Formula; Case; Method; Remark; Result
gaseous BCl2Br; name: bromodichloroborane; G0W0@ωB97X-D3(BJ)//ωB97X-D3(BJ); -; binding energy of the occupied level numbered 7 from the HOMO, degenerate sets counted once 17.6 eV
gaseous InMe(NHtBu); name: (tert-butylamido)(methyl)indium; G0W0@ωB97X-D3(BJ)//ωB97X-D3(BJ); not checked against measurements; "binding energy of the occupied level numbered 7 from the HOMO, degenerate sets counted once 12.4 eV; binding energy of the occupied level numbered 8 from the HOMO, degenerate sets counted once 12.8 eV; binding energy of the occupied level numbered 9 from the HOMO, degenerate sets counted once 13.0 eV; binding energy of the occupied level numbered 10 from the HOMO, degenerate sets counted once 13.8 eV; binding energy of the occupied level numbered 11 from the HOMO, degenerate sets counted once 14.2 eV; binding energy of the occupied level numbered 12 from the HOMO, degenerate sets counted once 15.1 eV"
gaseous Sc(OMe)2; name: dimethoxoscandium; G0W0@ωB97X-D3(BJ)//ωB97X-D3(BJ); not checked against measurements; "binding energy of the occupied level numbered 7 from the HOMO, degenerate sets counted once 21.6 eV; binding energy of the occupied level numbered 8 from the HOMO, degenerate sets counted once 29.7 eV; binding energy of the occupied level numbered 9 from the HOMO, degenerate sets counted once 38.4 eV; binding energy of the occupied level numbered 10 from the HOMO, degenerate sets counted once 38.8 eV"
gaseous P(NH2)(NHtBu)2; name: aminobis(tert-butylamino)phosphine; G0W0@ωB97X-D3(BJ)//ωB97X-D3(BJ); -; "binding energy of the occupied level numbered 7 from the HOMO, degenerate sets counted once 12.5 eV; binding energy of the occupied level numbered 8 from the HOMO, degenerate sets counted once 12.9 eV; binding energy of the occupied level numbered 9 from the HOMO, degenerate sets counted once 13.0 eV; binding energy of the occupied level numbered 10 from the HOMO, degenerate sets counted once 13.4 eV; binding energy of the occupied level numbered 11 from the HOMO, degenerate sets counted once 13.8 eV; binding energy of the occupied level numbered 12 from the HOMO, degenerate sets counted once 14.5 eV"
gaseous IrH(CO)3; name: tricarbonylhydridoiridium; G0W0@ωB97X-D3(BJ)//ωB97X-D3(BJ); not checked against measurements; "binding energy of the occupied level numbered 7 from the HOMO, degenerate sets counted once 16.3 eV; binding energy of the occupied level numbered 8 from the HOMO, degenerate sets counted once 16.7 eV; binding energy of the occupied level numbered 9 from the HOMO, degenerate sets counted once 17.7 eV; binding energy of the occupied level numbered 10 from the HOMO, degenerate sets counted once 19.5 eV; binding energy of the occupied level numbered 11 from the HOMO, degenerate sets counted once 20.1 eV; binding energy of the occupied level numbered 12 from the HOMO, degenerate sets counted once 35.4 eV"
gaseous PCl4; name: phosphorus tetrachloride; G0W0@ωB97X-D3(BJ)//ωB97X-D3(BJ); not checked against measurements; "binding energy of the occupied level numbered 7 from the HOMO, degenerate sets counted once 13.6 eV; binding energy of the occupied level numbered 8 from the HOMO, degenerate sets counted once 15.1 eV; binding energy of the occupied level numbered 9 from the HOMO, degenerate sets counted once 15.7 eV; binding energy of the occupied level numbered 10 from the HOMO, degenerate sets counted once 16.0 eV; binding energy of the occupied level numbered 11 from the HOMO, degenerate sets counted once 19.8 eV; binding energy of the occupied level numbered 12 from the HOMO, degenerate sets counted once 20.3 eV"
gaseous Hf(vinyl)4; name: tetravinylhafnium; G0W0@ωB97X-D3(BJ)//ωB97X-D3(BJ); not checked against measurements; "binding energy of the occupied level numbered 7 from the HOMO, degenerate sets counted once 15.6 eV; binding energy of the occupied level numbered 8 from the HOMO, degenerate sets counted once 18.5 eV; binding energy of the occupied level numbered 9 from the HOMO, degenerate sets counted once 18.6 eV; binding energy of the occupied level numbered 10 from the HOMO, degenerate sets counted once 23.8 eV"
gaseous EtCOMe; name: 2-butanone; G0W0@ωB97X-D3(BJ)//ωB97X-D3(BJ); -; "binding energy of the occupied level numbered 7 from the HOMO, degenerate sets counted once 16.3 eV; binding energy of the occupied level numbered 8 from the HOMO, degenerate sets counted once 16.3 eV; binding energy of the occupied level numbered 9 from the HOMO, degenerate sets counted once 17.9 eV"